We ran r2SCAN+rVV10 on the band of the Si-O stretch of OH bonded to Si (mixed with the motion of the slab's own bonds; bend of OH bonded to Si; the higher in wavenumber of 2 such; 6 modes per cell) at the reacting site before the step O-MoOCl3* + NH3 → O-MoOCl2(NH2)* + HCl (earlier: MoOCl4 binds at O-H and loses Cl as HCl) on hydroxylated α-cristobalite SiO2(101) (single silanols, 4.9 OH/nm²) (1.6 nm² cell) (remark: not checked against measurements) and found that its infrared intensity (per cell, field normal to the surface) is 750 km/mol.
When the band of the bend of SiH bonded to three Si (4 modes per cell) beside the reacting site before the step SiH2Cl2(g) → SiH2Cl* + Cl* (at two bonded surface atoms (bare Si and bare Si)) on otherwise hydrogen-terminated Si(110) surface (1.3 nm² cell) is calculated with PBEsol (remark: not checked against measurements; rough, from few k-points), the infrared intensity (per cell, summed over both in-plane directions) is 1100 km/mol.
We ran r2SCAN+rVV10 on the band of the Ga-O stretch of O bonded to Ga and Si (one mode per cell) at the reacting site before the step O-H* + O-SiH2(NHtBu)* → (O)2SiH2* + tBuNH2 (earlier: SiH2(NHtBu)2 binds at O-H and loses NHtBu as tBuNH2) on amorphous InGaZnO4 with 6.9 OH per nm² (1.2 nm² cell) (remark: not checked against measurements; one small patch, and a learned potential made the glass) and found that its infrared intensity (per cell, field normal to the surface) is 0.9 km/mol.
When the band of the symmetric C-H stretch of CH2 bonded to C and Ga (one mode per cell) at the reacting site after the step O-H* + GaEt3 → O-GaEt2* + C2H6 on hydroxylated monoclinic HfO2(-111) with terminal and bridging OH densities of 2.3 and 2.3 nm⁻² respectively (1.3 nm² cell) is calculated with rev-vdW-DF2 (remark: not checked against measurements; the product may have lower forms), the infrared intensity (per cell, field normal to the surface) is 0.5 km/mol.
When the band of the antisymmetric N-H stretch of NH2 bonded to Si (one mode per cell) at the reacting site before the step N-H* + N-Hf(NH2)3* → (N)2Hf(NH2)2* + NH3 (earlier: HfCl4 binds at N-H and loses Cl as HCl, then NH3 replaces the grafted group's Cl with NH2, releasing HCl (three times)) on β-Si3N4(0001) with 6.0 NH2 and 6.0 NH per nm² (1.5 nm² cell) is calculated with PBEsol (remark: not checked against measurements), the infrared intensity (per cell, field normal to the surface) is 1.2 km/mol.
When the band of the antisymmetric N-C stretch of CH3 bonded to N (mixed with the rock of CH3 bonded to N; the 2nd highest in wavenumber of 3 such; one mode per cell) at the reacting site after the step Ti(NMe2)4 → Ti(NMe2)3* + NMe2* on adsorbate-free Ir(111) (1.0 nm² cell) is calculated with rev-vdW-DF2 (remark: not checked against measurements; the product may have lower forms), the infrared intensity (per cell, field normal to the surface) is 0.4 km/mol.
When the band of the symmetric stretch of H bonded to Mo and Si (mixed with the antisymmetric stretch of H bonded to Mo and Si; one mode per cell) at the reacting site after the step SiH2Cl* → SiH2* + Cl* (earlier: SiH2Cl2 dissociates at its bond to Cl) on bare Mo(110) (1.1 nm² cell) is calculated with PBEsol (remark: not checked against measurements; the product may have lower forms), the infrared intensity (per cell, field normal to the surface) is 6.4 km/mol.